HfNbIn [I4mm], neutral Nb-on-In antisite, 27-atom cell / mTASK / density of states within about 0.4 eV of the Fermi energy 0.715 states/eV per atom